First-principles data

formula	case	functional	remark	quadrupole coupling C_Q of ¹¹⁵In [MHz]
low-density a-InGaZnO4 model with ρ = 4.75 g·cm⁻³	In atom (bonded to 5 O and 1 H; to 6 O without the defect; 2.34 Å from the defect) at an O vacancy holding one H (charge +1; as H on metal; the missing O was bonded to 1 In, 2 Ga and 1 Zn; nearest metals Ga at 1.9 Å, Ga at 2.2 Å, In at 2.3 Å, Zn at 2.5 Å and Ga at 3.0 Å)	LAK on r²SCAN geometries	such values missed their lab check, which had only other elements; a learned potential made the glass; the sign means little, as η is near 1	198